hydroxylated (001) face of monoclinic-phase ZrO2 with bridge-bonded OH at an areal density of 7.5 nm⁻², band of the bend of OH bonded to two Zr (the 4th highest in wavenumber of 4 such; one mode per cell) at the reacting site after the step O-H* + MoO2Cl2 → O-MoO2Cl* + HCl, cell area 1.1 nm² by DFT-PBEsol (remark: such values missed their lab check in r2SCAN+rVV10; the product may have lower forms; less sure, as it couples to atoms that were held) => harmonic wavenumber 675 cm⁻¹
amorphous SiO2 with 4.1 OH per nm², band of the Si-O stretch of OH bonded to Si (mixed with the motion of the slab's own bonds; 4 modes per cell) at the reacting site before the step O-H* + SiH3(NiPr2) → O-SiH3* + HNiPr2, 1.5 nm² cell by rev-vdW-DF2 (remark: such values missed their lab check in r2SCAN+rVV10; one small patch, and a learned potential made the glass) => intensity-weighted ⟨ν̃_harm⟩ 945 cm⁻¹
hydroxylated (-111)-oriented monoclinic HfO2 surface with 2.3 × 10¹⁴ terminal and 2.3 × 10¹⁴ bridging OH per cm², band of the bend of OH bonded to two Hf (the lower in wavenumber of 2 such; 2 modes per cell) at the reacting site before the step O-H* + MoF6 → O-MoF5* + HF, cell area 1.3 nm² by r2SCAN+rVV10 (remark: such values missed their lab check in r2SCAN+rVV10; other bonds also changed, which the equation doesn't show) => intensity-weighted ⟨ν̃_harm⟩ 938 cm⁻¹, harmonic frequency with H replaced by D 682 cm⁻¹
Rh(111) (clean), band of the rock of CH3 bonded to N (the 2nd highest in wavenumber of 3 such; one mode per cell) at the reacting site after the step SiMe3(NMe2) → SiMe3* + NMe2*, cell area 1.0 nm² by rev-vdW-DF2 (remark: such values missed their lab check in r2SCAN+rVV10; the product may have lower forms) => harmonic wavenumber 1080 cm⁻¹
amorphous InGaZnO4 surface model (OH coverage = 6.9 nm⁻²), band of the O-H stretch of weakly hydrogen-bonded OH bonded to two Zn (one mode per cell) at the reacting site after the step O-H* + MoO2Cl2 → O-MoO2Cl* + HCl, cell area 1.2 nm² by r2SCAN+rVV10 (remark: such values missed their lab check in r2SCAN+rVV10; one small patch, and a learned potential made the glass; the product may have lower forms) => harmonic wavenumber 3713 cm⁻¹, harmonic frequency with H replaced by D 2704 cm⁻¹
β-Si3N4(0001) with 6.0 NH2 and 6.0 NH per nm², band of the rock of CH2 bonded to C and Si (mixed with the rock of CH3 bonded to C; one mode per cell) at the reacting site after the step N-H* + Si(nPr)Cl3 → N-Si(nPr)Cl2* + HCl, 1.5 nm² cell by DFT-PBEsol (remark: such values missed their lab check in r2SCAN+rVV10; the product may have lower forms) => harmonic wavenumber 788 cm⁻¹
Si(001)-2×1 with all other surface sites capped by H, band of the Si-B stretch of BH2 bonded to Ge and Si (one mode per cell) at the reacting site after the step BH3(g) → BH2* + H* (at the two atoms of one dimer (bare Si and bare Ge)), cell area 2.4 nm² by rev-vdW-DF2 (remark: other bonds also changed, which the equation doesn't show; the product may have lower forms) => harmonic wavenumber 473 cm⁻¹
indium monophosphide, defect pair of antisite phosphorus on the indium sublattice and substitutional sulfur on the phosphorus site, charge +1, C3v symmetry, local vibrational mode: the 5th highest of 6 found about its light atoms, shared by the defect's P and S, in a phonon gap by DFT-r2SCAN (remark: its lab check passed, but had no case like this; further local modes may be missing) => harmonic wavenumber 221 cm⁻¹, harmonic frequency with ³⁴S substituted for the defect's ³²S 220 cm⁻¹
hydroxylated (1-102) surface of α-Al2O3 at OH coverages of 4.1 nm⁻² (terminal) and 4.1 nm⁻² (bridging), band of the rock of CH3 bonded to Si (mixed with the antisymmetric Si-C stretch of CH3 bonded to Si; the 2nd highest in wavenumber of 3 such; 2 modes per cell) at the reacting site after the step O-H* + SiMe3(NMe2) → O-SiMe3* + HNMe2, cell area 1.2 nm² by DFT-PBEsol (remark: such values missed their lab check in r2SCAN+rVV10; the product may have lower forms) => intensity-weighted ⟨ν̃_harm⟩ 733 cm⁻¹
gallium monoarsenide, defect pair of substitutional boron on the gallium site and substitutional tin on the gallium site, charge +1, Cs symmetry, local vibrational mode: the 3rd highest of 3 by DFT-r2SCAN => harmonic wavenumber 485 cm⁻¹, harmonic vibrational frequency (64-site supercell, single k-point) 471 cm⁻¹, harmonic vibrational frequency with the defect's ¹¹B replaced by ¹⁰B 507 cm⁻¹
bare Ge(100), with buckled dimers (p(2×2)), band of the symmetric C-H stretch of CH2 bonded to C and N (the lower in wavenumber of 2 such; one mode per cell) at the reacting site after the step Hf(NEtMe)4 → Hf(NEtMe)3* + NEtMe*, 1.3 nm² cell by rev-vdW-DF2 (remark: the product may have lower forms) => harmonic wavenumber 2839 cm⁻¹
aluminium nitride, defect pair of substitutional gallium on the aluminum site and a nitrogen self-interstitial, charge -3, C1 but nearly Cs symmetry, local vibrational mode: the only one found about its light atoms, mainly a stretch of Al-N by DFT-r2SCAN => harmonic wavenumber 964 cm⁻¹, harmonic vibrational frequency with the defect's ¹⁴N replaced by ¹⁵N 956 cm⁻¹
GaN(10-10) fully covered with Ga–NH2 and N–H groups (one adsorbate per top-layer Ga or N), band of the rock of CH3 bonded to Si (the highest in wavenumber of 3 such; 3 modes per cell) at the reacting site after the step N-H* + SiMe3(NMe2) → N-SiMe3* + HNMe2, cell area 1.0 nm² by DFT-PBEsol (remark: another conformer than in r2SCAN+rVV10; the product may have lower forms) => intensity-weighted ⟨ν̃_harm⟩ 815 cm⁻¹
β-carborundum, defect pair of a silicon-site vacancy and interstitial hydrogen, 3C polytype, charge -1, C3v symmetry, local vibrational mode: the highest of 2, mainly a stretch of C-H by PBEsol at r2SCAN's lattice => harmonic wavenumber 2883 cm⁻¹
aluminium arsenide, defect pair of substitutional beryllium on the aluminum site and an arsenic-site vacancy, charge 0, C3v symmetry, local vibrational mode: the 2nd highest of 2, in a phonon gap by RPBE at r2SCAN's lattice (remark: its lab check passed, but had no case like this) => harmonic vibrational frequency (64-site supercell, single k-point) 273 cm⁻¹
zinc monoxide, defect pair of substitutional aluminum on the zinc site and substitutional lithium on the zinc site, charge 0, Cs symmetry, local vibrational mode: the 10th highest of 10, in a phonon gap by DFT-r2SCAN (remark: its lab check passed, but had no case like this) => harmonic wavenumber 309 cm⁻¹